Formula; Space group; System; Method; Remark; Depth of the dopant acceptor level from the nearest band edge [eV]
Pr3HoO6; Ia-3; Ca on Pr's site; derived from HSE06, and from the study of a defect (r2SCAN, against HSE06's band edges, with one trapped carrier's self-interaction removed); 4f levels left out; 1.02
MgCdGe₂P₄; I4̄; gallium atom occupying a germanium lattice site; derived from HSE06, and from the study of a defect (r2SCAN, against HSE06's band edges); -; 0.14
4H-SiC; P6₃mc; boron atom occupying a silicon lattice site; derived from HSE06 and from a hydrogen-like model (on r2SCAN's band mass); -; 0.16
SiSeS; P2₁/c; boron atom occupying a silicon lattice site; derived from HSE06, and from the study of a defect (r2SCAN+rVV10, against HSE06's band edges); -; 1.02
Pb₂Ti₃O₈; C2/m; aluminum atom occupying a titanium lattice site; derived from HSE06, and from the study of a defect (r2SCAN+rVV10, against HSE06's band edges); -; 0.33
BeSiAsP; Cc; lithium atom occupying a beryllium lattice site; derived from HSE06 and from a hydrogen-like model (on r2SCAN's band mass); -; 0.05
K2NiF4-type Ba₂ZrO₄; -; potassium atom occupying a barium lattice site; derived from HSE06, and from the study of a defect (r2SCAN, against HSE06's band edges, with one trapped carrier's self-interaction removed); -; 0.77
Hf₇TiO₁₆; P1̄; scandium atom occupying a hafnium lattice site; derived from HSE06, and from the study of a defect (r2SCAN, against HSE06's band edges); -; 0.88
TlDyS₂; R3̄m; calcium atom occupying a dysprosium lattice site; derived from HSE06 and from a hydrogen-like model (on r2SCAN+rVV10's band mass); 4f levels left out; 0.01
PbZrO₃; Pbam; scandium atom occupying a zirconium lattice site; derived from HSE06, and from the study of a defect (r2SCAN, against HSE06's band edges, with one trapped carrier's self-interaction removed); -; 0.37
Ga₄As₃P; P4̄3m; zinc atom occupying a gallium lattice site; derived from HSE06 and from a hydrogen-like model (on r2SCAN's band mass); -; 0.04
MgZn₃Se₄; P4̄3m; lithium atom occupying a zinc lattice site; derived from HSE06, and from the study of a defect (r2SCAN, against HSE06's band edges, with one trapped carrier's self-interaction removed); -; 0.40